DFT results

r2SCAN+rVV10 predicts that rhombohedral boron nitride (+0.75% isotropic strain within the (0001) plane) has a strain-induced change in total energy of 3.269 meV per atom and a ⟨σ_∥⟩ (tension positive) of 8.254 GPa.
PET-OMat-S (machine-learned potential) predicts that WTaHf₂C₄ (No. 139) has a frequency of the lowest Γ-point optical mode (negative values denote imaginary frequencies) of 98.19 cm-1.
GGA-PBEsol gives ordered Cd₀.₂₅Hg₀.₇₅O (No. 221) a theoretical band gap of 0.00 eV.
rVV10 gives tantalum diselenide (No. 166) (under +3.38% shear between [11̄00] and [112̄0]) (remark: without LO-TO splitting) an ω_max(Γ) of 250 cm-1.
BEEF-vdW predicts that HfSc₂Te₄ (No. 65) (+2% (001) biaxial strain, out-of-plane dimension fixed) has a theoretical band gap of 0.00 eV.
r²SCAN gives CuCaGe (No. 187) an E_f of -0.50 eV per atom.
PBEsol+DMFT predicts that Al₃CuTi₂ (No. 166) (+2.25% (112̄0) biaxial strain, out-of-plane dimension fixed) has a max. long-lived d moment (PM state) of 0.413 μB, a maximum equal-time d-shell moment of 1.694 μB and a mass enhancement m*/m of 1.327.
HSE gives CoWZrSi₂ (No. 119) (-1.5% isotropic strain within the (110) plane) a volume per atom of 15.0 A^3/atom.